Simulation summary

Al4RhLaSi2 in P4/mmm, No. 123; r2SCAN; interband ε2 (0.5 eV): 37; interband ε2 (0.75 eV): 27; interband ε2 (1 eV): 29; interband ε2 (1.25 eV): 28; interband ε2 (1.5 eV): 28; interband ε2 (2 eV): 25
Sn2Al3CoZr3 in P-62m, No. 189; r2SCAN; interband ε2 (3 eV): 18; interband ε2 (5 eV): 13
CuPdMgLa in R3m, No. 160; r2SCAN; states at the Fermi level: 0.53 per eV per atom
NdPrO2Cl2 in P4mm, No. 99; r2SCAN; electrons per atom (filled shells, Cl 3p): 5.5; band centre from the valence band top (filled shells, Cl 3p): -1.97 eV
AlZnPd4Zr2 in P-3m1, No. 164; r2SCAN; colour CIELAB (L*): 71; colour CIELAB (a*): -6; colour CIELAB (b*): -6; colour CIELAB (C*): 9
Ra3Tc2O9 in R-3m; r2SCAN; states at Fermi level with spin-orbit coupling: 0.31 per eV per atom
TbNiSO7H3 in Pnma, No. 62; r2SCAN+U; formation energy: -1.94 eV/atom
Zr6NbZn5 in Immm; r2SCAN; absorption of a small sphere in water (400 to 700 nm): 12 μm²/μm³; absorption of a small sphere in water (700 to 1350 nm): 4.5 μm²/μm³
RuGdO4 in C2/c, No. 15; r2SCAN; field gradient Vzz (Gd): -18.5 ×10²¹ V/m²; field gradient's asymmetry (Gd): 0.07; quadrupole coupling size (Gd): 570 MHz; highest NQR line (Gd): 285 MHz; field gradient Vzz (Ru): 3.84 ×10²¹ V/m²; field gradient's asymmetry (Ru): 0.71
Pt2AuGa4 in C2/m; r2SCAN; states at the Fermi level: 0.34 per eV per atom
Mn2ScSi2 in Pbcm, No. 57; r2SCAN; field gradient Vzz (Sc): 1.69 ×10²¹ V/m²; field gradient's asymmetry (Sc): 0.62; quadrupole coupling size (Sc): 8.99 MHz; highest NQR line (Sc): 1.85 MHz
Bi2RhY6 in P-62m, No. 189; r2SCAN+rVV10; elastic constant (C11): 106 GPa; elastic constant (C12): 48.4 GPa; elastic constant (C13): 44.0 GPa; elastic constant (C33): 101 GPa; elastic constant (C44): 44.3 GPa
Zn3PtSr2Ge4 in P-4m2, No. 115; r2SCAN; absorption of a small sphere in water (400 to 700 nm): 18 μm²/μm³; absorption of a small sphere in water (700 to 1350 nm): 6.5 μm²/μm³
Al13In3S21 in Cm, No. 8; r2SCAN shifted to the HSE06 gap; onset of direct absorption at 1 per μm: 3.90 eV; calculated onset above band gap: 0.14 eV; onset of direct absorption at 10 per μm: 4.19 eV; direct absorption at 589 nm: 0.00 per μm; efficiency of an ideal solar cell 0.5 μm thick by direct absorption: 0.1 %
ordered Ti2Se2.5S0.5 in C2/m, No. 12; r2SCAN; states at the Fermi level per eV per atom of its element (Ti 3d): 0.78; states at the Fermi level per eV per atom of its element (Se 4p): 0.14; states at the Fermi level per eV per atom of its element (S 3p): 0.020
Ga2IrSc in Cmcm, No. 63; r2SCAN (remark: metallic, and in good metals electrons carry most of the heat); bulk over shear modulus: 3.38; longitudinal sound speed: 4.40 km/s; transverse sound speed: 2.03 km/s; mean sound speed: 2.28 km/s; Debye temperature: 266 K; minimum lattice thermal conductivity: 0.72 W/(m K)